Computed values

Within r2SCAN+U+V, Cs2CuMnF6 (space group I4/mmm) (element: Cu) is found to have an average U value from linear response theory with r²SCAN of 6.22 eV and an average metal–ligand intersite Hubbard V from linear response (r2SCAN) of 1.33 eV.

tetragonal LiVN2F4 (space group I-4) (element: V) was studied in r2SCAN+U+V, where its average U value from linear response theory with r²SCAN equals 6.29 eV and its average metal–ligand intersite Hubbard V from linear response (r2SCAN) equals 1.83 eV.

Ba2MnIF5 (space group C2/m) (element: Mn) was studied in r2SCAN+U+V, where its average U value from linear response theory with r²SCAN equals 4.74 eV and its average metal–ligand intersite Hubbard V from linear response (r2SCAN) equals 1.50 eV.

Within r2SCAN+U+V, Cs3Fe2Cl9 (space group P-3m1) (element: Fe) is found to have an average U value from linear response theory with r²SCAN of 3.76 eV and an average metal–ligand intersite Hubbard V from linear response (r2SCAN) of 0.00 eV.

Within r2SCAN+U+V, LiCoPdF6 (space group Cmmm) (element: Co) is found to have an average U value from linear response theory with r²SCAN of 5.05 eV and an average metal–ligand intersite Hubbard V from linear response (r2SCAN) of 0.63 eV.

Within r2SCAN+U+V, triclinic PdCrF6 (space group P-1) (element: Cr) is found to have an average U value from linear response theory with r²SCAN of 6.11 eV and an average metal–ligand intersite Hubbard V from linear response (r2SCAN) of 1.50 eV.

CsMnCl4 (space group R-3) (element: Mn) was studied in r2SCAN+U+V, where its average U value from linear response theory with r²SCAN equals 6.01 eV and its average metal–ligand intersite Hubbard V from linear response (r2SCAN) equals 0.36 eV.

tetragonal VOF (vanadium(III) oxyfluoride) (space group P41212) (element: V) was studied in r2SCAN+U+V, where its average U value from linear response theory with r²SCAN equals 6.10 eV and its average metal–ligand intersite Hubbard V from linear response (r2SCAN) equals 1.39 eV.

Within r2SCAN+U+V, tetragonal Sr2CoO2Cl2 (space group I4/mmm) (element: Co) is found to have an average U value from linear response theory with r²SCAN of 7.00 eV and an average metal–ligand intersite Hubbard V from linear response (r2SCAN) of 0.84 eV.

Within r2SCAN+U+V, trigonal LiCrS2 (space group P-3m1) (element: Cr) is found to have an average U value from linear response theory with r²SCAN of 5.54 eV and an average metal–ligand intersite Hubbard V from linear response (r2SCAN) of 0.33 eV.

Within r2SCAN+U+V, triclinic ZrNbI5 (space group P-1) (element: Nb) is found to have an average U value from linear response theory with r²SCAN of 3.21 eV and an average metal–ligand intersite Hubbard V from linear response (r2SCAN) of 0.09 eV.

Within r2SCAN+U+V, monoclinic MgFe3B8O16 (space group C2) (element: Fe) is found to have an average U value from linear response theory with r²SCAN of 6.28 eV and an average metal–ligand intersite Hubbard V from linear response (r2SCAN) of 0.73 eV.

trigonal MnPd2F6 (space group P-31m) (element: Pd) was studied in r2SCAN+U+V, where its average U value from linear response theory with r²SCAN equals 4.08 eV and its average metal–ligand intersite Hubbard V from linear response (r2SCAN) equals 0.82 eV.

Within r2SCAN+U+V, tetragonal FeSO4 (ferrous sulphate) (space group I-4) (element: Fe) is found to have an average U value from linear response theory with r²SCAN of 7.36 eV and an average metal–ligand intersite Hubbard V from linear response (r2SCAN) of 1.49 eV.

Within r2SCAN+U+V, tetragonal RbCuCl3 (rubidium copper trichloride) (space group I4/mcm) (element: Cu) is found to have an average U value from linear response theory with r²SCAN of 6.26 eV and an average metal–ligand intersite Hubbard V from linear response (r2SCAN) of 0.38 eV.

monoclinic KSrCoF6 (space group C2/m) (element: Co) was studied in r2SCAN+U+V, where its average U value from linear response theory with r²SCAN equals 6.32 eV and its average metal–ligand intersite Hubbard V from linear response (r2SCAN) equals 1.75 eV.

spinel ZnCr2S4 (space group Fd-3m) (element: Cr) was studied in r2SCAN+U+V, where its average U value from linear response theory with r²SCAN equals 5.62 eV and its average metal–ligand intersite Hubbard V from linear response (r2SCAN) equals 0.29 eV.

hexagonal NiMnS2 (space group P63mc) (element: Ni) was studied in r2SCAN+U+V, where its average U value from linear response theory with r²SCAN equals 5.62 eV and its average metal–ligand intersite Hubbard V from linear response (r2SCAN) equals 0.30 eV.

Within r2SCAN+U+V, monoclinic FeSnS3 (space group Cc) (element: Fe) is found to have an average U value from linear response theory with r²SCAN of 6.05 eV and an average metal–ligand intersite Hubbard V from linear response (r2SCAN) of 0.33 eV.

K2NiF4-type La2NiO4 (element: Ni) was studied in r2SCAN+U+V, where its average U value from linear response theory with r²SCAN equals 7.31 eV and its average metal–ligand intersite Hubbard V from linear response (r2SCAN) equals 0.78 eV.